HSE gives a substitutional carbon impurity next to fluorine at an interstitial site in c-silicon (charge 0, spin 1/2, about Cs symmetry, nucleus: Si with 4 Si at 2.35 to 2.39 Å, 5.14 Å from the atom with the most spin) (remark: this charge is never the stable one; probably depends on the cell's size) a spin-up minus spin-down electron count in the atom's Voronoi cell of 0.021 electrons, an integrated s spin density inside the atomic PAW sphere of 0.005 electrons and a site-projected net spin of p character (PAW sphere) of 0.005 electrons.
r2SCAN on HSE06 geometries predicts that a nitrogen-on-oxygen substitution next to a nitrogen-on-oxygen substitution in monoclinic hafnium oxide (space group P2$_{1}$/c) (charge +1, spin 1/2, on the O site with 3 Hf at a mean 2.08 Å and the O site with 3 Hf at a mean 2.08 Å, about C1 symmetry, nucleus: Hf with 5 O at 2.09 to 2.17 Å and 2 N at 2.10 to 2.19 Å, 2.1 Å from the atom with the most spin) has a spin-up minus spin-down electron count in the atom's Voronoi cell of -0.001 electrons.
HSE gives Hf on Si's site next to interstitial O in α-quartz SiO2 (space group P3221) (charge -1, spin 1/2, about C1 symmetry, nucleus: Si with 5 O at 1.65 to 1.79 Å, 1.79 Å from the atom with the most spin) a spin-up minus spin-down electron count in the atom's Voronoi cell of -0.013 electrons, an integrated s spin density inside the atomic PAW sphere of -0.005 electrons, a site-projected net spin of p character (PAW sphere) of -0.006 electrons and a N$_{d}$↑ − N$_{d}$↓ in the atom's PAW sphere of -0.001 electrons.
DD-PBE0 on HSE06 geometries gives an iron-on-silicon substitution in 4H-silicon carbide (4H polytype, charge +1, spin 3/2, on the hexagonal site of Si, about C3v symmetry, nucleus: Si with 4 C at 1.88 to 1.89 Å, 3.08 Å from the atom with the most spin, mean of 3 alike) (remark: the ground state is unsure) a spin-up minus spin-down electron count in the atom's Voronoi cell of 0.017 electrons.
HSE predicts that a germanium-site vacancy next to a silicon-site vacancy in zinc-blende SiGe (space group F$\bar{4}$3m) (an ordered alloy, charge -3, spin 1/2, about C1 symmetry, nucleus: Ge with 3 Si at 2.43 to 2.45 Å, 3.3 Å from the atom with the most spin) (remark: sensitive to the k-mesh) has a spin-up minus spin-down electron count in the atom's Voronoi cell of 0.043 electrons, an integrated s spin density inside the atomic PAW sphere of 0.012 electrons, a site-projected net spin of p character (PAW sphere) of 0.011 electrons and a N$_{d}$↑ − N$_{d}$↓ in the atom's PAW sphere of 0.003 electrons.
r2SCAN on HSE06 geometries predicts that O on N's site next to a vacancy of N in β-Si3N4 (space group P63/m) (charge +1, spin 1/2, on the N site with 3 Si at a mean 1.73 Å and the N site with 3 Si at a mean 1.74 Å, about Cs symmetry, nucleus: Si with 3 N at 1.71 Å, 2.51 Å from the atom with the most spin) (remark: this charge is never the stable one) has a spin-up minus spin-down electron count in the atom's Voronoi cell of 0.218 electrons.
HSE predicts that N on O's site in HfSiO4 (space group I41/amd) (charge +2, spin 1/2, about C1 symmetry, nucleus: Hf with 7 O at 2.01 to 2.46 Å and 1 N at 2.19 Å, 2.19 Å from the atom with the most spin) (remark: a lower, rearranged state exists) has a spin-up minus spin-down electron count in the atom's Voronoi cell of -0.007 electrons and a N$_{d}$↑ − N$_{d}$↓ in the atom's PAW sphere of -0.008 electrons.
HSE gives an indium-site vacancy next to a phosphorus-site vacancy in zinc-blende indium phosphide (space group F$\bar{4}$3m) (charge -1, spin 1/2, about C3v symmetry, nucleus: In with 4 P at 2.55 to 2.58 Å, 4.06 Å from the atom with the most spin, mean of 3 alike) (remark: this charge is never the stable one) a spin-up minus spin-down electron count in the atom's Voronoi cell of 0.009 electrons, an integrated s spin density inside the atomic PAW sphere of 0.002 electrons, a site-projected net spin of p character (PAW sphere) of 0.005 electrons and a N$_{d}$↑ − N$_{d}$↓ in the atom's PAW sphere of 0.002 electrons.